DFT results

GeBi2Se4 [R3m] was studied in rVV10 (remark: doubtful: the gap is so narrow that the bands may be inverted), where its average electron effective mass equals 4.44 m_0.

Within WC, Mg1 Se2 Zn1 [R-3m, rhombohedral] is found to have a lowest zone-center optical phonon frequency (negative if imaginary) of 60.92 cm-1.

Co1 Pd3 Si8 [Cmmm, orthorhombic] was studied in r2SCAN meta-GGA, where its N(E) within ~0.4 eV of E_F equals 0.216 states/eV per atom.

Within DD-r2SCANH, La2 Se3 [R-3c, rhombohedral] is found to have a calculated min. direct gap of 3.603 eV. As measured, La2 Se3 (I-43d) has a band gap of 2.3 eV.

Within DFT (PBEsol), Ga1 Li1 S4 Zn2 [I-42m, tetragonal] is found to have an elastic stiffness coefficient c13 of 52.65 GPa, an elastic stiffness coefficient c33 of 86.52 GPa, an elastic stiffness coefficient c44 of 40.02 GPa, a Poisson's ratio from the Hill-averaged bulk and shear moduli of 0.306, a longitudinal sound velocity v_l (polycrystalline) of 5.271 km/s and a speed of sound (shear waves, polycrystal) of 2.788 km/s.

Al3 Cu1 Ni2 [Cmmm, orthorhombic] (at p = 5 GPa) was studied in HISS, where its volume per atom equals 11.7 Å³ per atom.

La1 O4 Ta1 [I41/amd, tetragonal] (lattice parameters set to LaVO4 values) was studied in DD-RSH-CAM, where its calculated min. direct gap equals 8.149 eV.

Te6 Ti1 Zr1 [Pm, monoclinic] was studied in r2SCAN+rVV10, where its volume per atom equals 28.5 Å³ per atom.

Within SevenNet-l3i5 (machine-learned potential), Ge1 Hf2 N1 [P63/mmc, hexagonal] ((0001)-plane biaxial strain: -1.2%) is found to have a lowest zone-center optical phonon frequency (negative if imaginary) of 48.33 cm-1.

TiSi2C3 [Imm2] was studied in DFT (PBEsol), where its isotropic shear modulus μ (Hill approximation) equals 83.55 GPa, its VRH-averaged elastic modulus E equals 220.0 GPa, its Poisson's ratio from the Hill-averaged bulk and shear moduli equals 0.316, its longitudinal sound velocity v_l (polycrystalline) equals 9.471 km/s and its speed of sound (shear waves, polycrystal) equals 4.909 km/s.

Within GFN1-xTB (tight binding), Ga1 In3 N4 [P-43m, cubic] is found to have a volume per atom of 16.1 Å³ per atom.

Within SCAN, La1 O4 Rb2 Y1 [P2/m, monoclinic] is found to have an average electron effective mass of 0.63 m_0.